Q: What does HSE06 give for a W atom occupying a Ta lattice site (W_Ta) (8-fold site) in Ta₄Al₃ (space group P6/mmm) (sublattice concentration 1/16)?
A: The density of states within about 0.4 eV of the Fermi level is 0.602 states/eV per atom.

Q: What does r2SCAN+rVV10 give for Se substituting for O (site 1 of 2) in Pb3O4 (space group P42/mbc) (1 in 16)?
A: The calculated widest gap near the Fermi level is 1.536 eV and the calculated gap between filled and empty levels is 1.536 eV.
When undoped Pb3O4 (red lead, P42/mbc) is measured, the band gap is 2.14 eV.

Task: estimate the PBEsol result for Mg₂ZrRh (space group P4mm).
Answer: formation energy -0.34 eV per atom

Q: What does rMS-RPBEl give for the neutral O interstitial (Oᵢ) in In₃Ga₅Se₄S₄ (space group P1) (32-atom cell, μi = μi(pure element)) (remark: doubtful: it includes the strain energy of another functional's geometry)?
A: The formation energy is -1.04 eV.

Q: What does PBEsol give for MgCoAs(1 1 0) (space group Pnma) (8.4 Å thick film)?
A: The density of states within about 0.2 eV of the Fermi level is 0.711 states/eV per atom, the spin polarisation near the Fermi level is -20.59 % and the largest spin moment on one atom is 0.918 μB.

Q: What does HSE06 give for Pb substituting for Co in Co2FeAl (space group Fm-3m) (1 in 16)?
A: The density of states within about 0.4 eV of the Fermi level is 0.131 states/eV per atom, the spin polarisation near the Fermi level is 74.63 % and the largest spin moment on one atom is 3.273 μB.

Q: What does PET-OMat-S (machine-learned potential) give for ordered AlP₀.₆As₀.₄ (space group Cm)?
A: The bulk modulus is 76 GPa.

Q: What does HSE06 give for Cu₃AgHg₂Si₂Se₄Te₄ (space group C2)?
A: The median energy of the optical transitions is 4.163 eV.